First-principles data

mBJ predicts that 8H-zinc(II) sulfide (ε_biax = -3% in the (0001) plane) has a calculated band gap of 3.7 eV. As measured, unstrained ZnS (8H, P63mc) has a band gap of 3.83 eV.
PET-OMat-S (machine-learned potential) predicts that SrCoSO2 (P4/mmm, tetragonal) has a lowest optical phonon at the zone centre (negative if imaginary) of -142.9 cm⁻¹.
LDA gives Nb2CrN3 (niobium chromium nitride) (P-6m2, hexagonal) (external pressure of 4 GPa) (remark: doubtful) a lattice constant a of 2.845 Å, a lattice constant c of 8.164 Å, a density of 8.119 g/cm³, a mean distance to the nearest neighbour of 2.114 Å and a mean distance from the Cr site to its 6 nearest neighbours of 2.058 Å.
r²SCAN predicts that α-LiBi has a bulk modulus of 38 GPa.